Computed values

| Compound | Case | Functional | Remark | Result |
|---|---|---|---|---|
| amorphous SiO2 with 4.1 OH per nm² | reaction O-H* + Mo(C6H6)2 → O-Mo(C6H6)(C6H6·H)* at a full inhibitor layer of acetic acid (bound by AcOH + OH* → C2H3O2* + H2O; 3.4 per nm²), 1.45 nm² cell | optB88-vdW//r2SCAN+rVV10 | not checked against measurements; a structure isn't fully relaxed; one patch of a glass that a learned potential made; the slab has a lower form | energy of the transition state with respect to the separated reactants 1.65 eV; change in transition-state energy on inhibition, inhibited minus uninhibited, most favourable site on each surface 2.07 eV; ΔE, separated reactants → adsorbed products 0.89 eV |
| clean (100)-oriented TiN surface | reaction [C5H4N]* + Mo(PhEt)2 → [C5H4N]Mo(PhEt)* + PhEt (Mo(PhEt)2 = bis(ethylbenzene)molybdenum) at a full inhibitor layer of pyridine (bound by pyridine → C5H4N* + ½ H2; 4.5 per nm²), less one molecule per cell,, 1.78 nm² surface unit cell | rev-vdW-DF2//r2SCAN+rVV10 | not checked against measurements; a structure isn't fully relaxed; from a constrained structure, not a true saddle | energy of the transition state with respect to the separated reactants 2.06 eV |
| silicon-rich hydrogenated amorphous silicon nitride (SiN:H) with 13% H (modelled as Si52N56H16) | reaction Si-Si + H2O → Si-OH + H-Si of one molecule with one Si-Si bond, at one 2.34 Å bond picked as typical, with the attacked Si bonded to 3 N and 1 Si, and the leaving Si to 2 N and 2 Si at angles of 98°, 118° and 121° to the bond | r2SCAN on r2SCAN+rVV10 geometries | barely checked against measurements; the glass is a bond-switching model; probably about 0.2 eV too low, to judge by coupled cluster on molecules; leaves out any barrier to the bond's final parting | E<sub>TS</sub> (vs. free gas + empty glass) 1.87 eV; transition-state energy above the molecule's lowest state beside the bond 0.97 eV |
| amorphous Al<sub>2</sub>O<sub>3</sub> surface bearing 7.2 OH groups per nm² | reaction BuCCH → C6H9* + H* (by C-H scission; BuCCH = 1-hexyne), 1.11 nm² surface unit cell | optB88-vdW//r2SCAN+rVV10 | r2SCAN+rVV10 missed its lab check on barriers; a lower path may exist; one patch of a glass that a learned potential made; the slab has a lower form | energy of the transition state with respect to the separated reactants 0.39 eV |